Calculated properties

r2SCAN meta-GGA gives monoclinic CeTaC2 (C2/m) an enthalpy of formation of -0.5 eV/atom.

r²SCAN+rVV10 predicts that monoclinic HgCrO2F4 (C2) has an enthalpy of formation of -1.8 eV/atom.